At the r²SCAN level, orthorhombic Nb2TiC2 [Fddd, No. 70] shows a density of 6.69 g/cm³, an energy above competing phases of 12 meV/atom, a cohesive energy of 7.29 eV/atom and a states at Fermi level of 0.44 per eV per atom.